Calculated properties

formula & symmetry & case & theory & energy relative to the unstrained structure [meV atom⁻¹] & ⟨σ_∥⟩ (tension positive) [GPa] \\
\hline
Al2Se5 & I4/m & biaxial ε_∥ = +0.5%, (001) plane & PBEsol+D3(BJ)-ATM & 0.266 & 0.378 \\